Formula  Space group  Method  Remark  E_form [eV per atom]
AlScGe2O7  C2  MS1  doubtful: it includes the strain energy of another functional's geometry  -2.52
Nb2Ni7  C2/m  BEEF-vdW  doubtful: it includes the strain energy of another functional's geometry  -0.23